When Na2GeSSe2 (space group Cmc21) is calculated with PET-MAD-S 1.6 (machine-learned potential), the bulk modulus B0 is 26 GPa.
When trigonal Pb₃Cl₄Br₂ (space group P3̄m1) is calculated with LDA (VWN), the conduction-band effective mass is 0.42 m_0.
When IrCuAl2 (space group Cmme) is calculated with HSEsol+SOC, the atomic volume is 13.1 Å3/atom.
When trigonal PtNiO₄ (space group P3̄m1) (under uniaxial strain of -3% in the [0001] direction, other dimensions fixed) is calculated with TM (remark: doubtful: the gap is so narrow that the bands may be inverted), the conduction-band effective mass is 1.12 m_0.
We ran PBEsol on trigonal RhIrSrO₆ (space group P3̄1c) and found that its electronic DOS in a window of about ±0.4 eV centered on the Fermi energy is 0.651 states/eV per atom, its spin polarization ratio near the Fermi energy is 10.53 %, its largest on-site spin moment is 0.552 μ_B and its energy relative to the P312 ordering is 0.019 meV per atom.
When trigonal Bi₄In₂CuAg (space group P3m1) is calculated with MS-B86bl (remark: doubtful: it includes the strain energy of another functional's geometry), the heat of formation is 0.07 eV atom⁻¹.
We ran DD-r²SCANH on rhombohedral BiCaBaBr (space group R3̄m) and found that its calculated band gap Eg is 2.97 eV.
When cubic Cu₄AuGd (space group F4̄3m) is calculated with HSE06 (remark: doubtful), the electronic DOS in a window of about ±0.2 eV centered on the Fermi energy is 0.387 states/eV per atom and the spin polarization ratio near the Fermi energy is -25.72 %.
We ran CHGNet 0.3.0 (machine-learned potential) on trigonal Ta₂FeBa₃O₉ (space group P3̄m1) ((0001) biaxial strain, ε∥ = +3%, ε⊥ = 0) and found that its energy difference ΔE with respect to the unstrained lattice is 20.97 meV per atom and its average in-plane stress (σxx + σyy)/2 (tensile > 0) is 7.487 GPa.
When rhombohedral BiSnAu (space group R3̄m) is calculated with rVV10, the electronic DOS in a window of about ±0.2 eV centered on the Fermi energy is 0.457 states/eV per atom, the VRH shear modulus G is 9.60 GPa, the E_VRH is 27.32 GPa, the elastic stiffness constant C11 is 73.00 GPa, the elastic stiffness constant C12 is 54.61 GPa and the elastic stiffness constant C13 is 54.83 GPa.
We ran RPA@r²SCAN on CaIrO3-type Ga₂O₃ and found that its heat of formation is -1.86 eV atom⁻¹. As measured, Ga2O3 (C2/m) has a formation enthalpy of -259.9 kcal/mol (298 K).
When tetragonal Ru₂Co₃ (space group P4/mmm) is calculated with PBEsol, the heat of formation is 0.15 eV atom⁻¹.